First-principles data

PBE+D3 run on monoclinic BiSbTe₃ (P2/m) (remark: doubtful: the gap is so narrow that the bands may be inverted) finished: harmonic average of the effective mass of holes over crystal directions = 0.077 m0 [experiment: BiSbTe3 (R-3m): hole mass = 0.14 m_e (single crystal, cyclotron mass, p-type metallic sample, Shubnikov-de Haas oscillations)]
PBEsol run on monoclinic Y₂LiNaSe₄ (C2/m) finished: harmonic average of the effective mass of holes over crystal directions = 0.423 m0, Voigt–Reuss–Hill shear modulus = 27.50 GPa, VRH-averaged elastic modulus E = 68.04 GPa, Voigt-Reuss-Hill Poisson ratio ν_VRH = 0.237, isotropic aggregate V_P = 4.159 km s⁻¹
LDA run on rhombohedral MoSeTe (R3m) finished: harmonic average of the effective mass of holes over crystal directions = 1.047 m0, Voigt–Reuss–Hill shear modulus = 38.62 GPa, VRH-averaged elastic modulus E = 93.98 GPa, elastic stiffness c11 = 165.9 GPa, elastic stiffness c12 = 39.61 GPa
PBE+D3(BJ) run on ZrNCl (R-3m), sheet, 2 layers finished: harmonic average of the effective mass of holes over crystal directions = 1.424 m0
LDA run on trigonal ZnCdMgO₃ (P3m1) (remark: doubtful) finished: harmonic average of the effective mass of holes over crystal directions = 1.156 m0
PBEsol+D3(BJ) run on rhombohedral Zn₂HgMg₂Te₅ (R3m) finished: harmonic average of the effective mass of holes over crystal directions = 0.222 m0
PBE run on trigonal TiSiC₂ (P3m1) finished: harmonic average of the effective mass of holes over crystal directions = 0.334 m0
r2SCAN run on monoclinic Ga₂Sc₈InYN₁₂ (C2/m) finished: harmonic average of the effective mass of holes over crystal directions = 0.403 m0
r2SCAN run on monoclinic AlGaSiO₅ (Pc) finished: harmonic average of the effective mass of holes over crystal directions = 2.440 m0
r2SCAN run on hawleyite (CdS) finished: harmonic average of the effective mass of holes over crystal directions = 0.351 m0, maximum zone-centre phonon frequency ω_max of the modelled cell = 296.0 cm-1 [experiment: CdS (wurtzite, P63mc): hole mass = 0.8 m_e]
r2SCAN run on cubic PbSn₃Cs₄Br₁₂ (Im3̄m) finished: harmonic average of the effective mass of holes over crystal directions = 0.087 m0
PW91 run on cubic Mg₂KCsF₆ (Fm3̄m) finished: harmonic average of the effective mass of holes over crystal directions = 1.164 m0
PBE run on monoclinic Li₆AsPO₈ (Pm) (remark: doubtful) finished: harmonic average of the effective mass of holes over crystal directions = 3.707 m0
optB86b-vdW run on triclinic ScYGeSiO₇ (P1) (remark: doubtful) finished: harmonic average of the effective mass of holes over crystal directions = 2.485 m0
GLLB-SC run on monoclinic HfSSe (Cm), isolated sheet, 1L finished: harmonic average of the effective mass of holes over crystal directions = 0.250 m0
PBEsol run on Cs2PbCl6 (I4/mmm) (remark: doubtful) finished: harmonic average of the effective mass of holes over crystal directions = 1.681 m0